| crystal | space group | method | N(E) within ~0.2 eV of EF [states/eV per atom] | spin polarization P close to the Fermi level [%] | maximum local spin moment [μB] |
|---|---|---|---|---|---|
| Ga1 In1 Ni1 O6 Sc1 | No. 146 | LDA | 0.454 | 99.95 | 0.695 |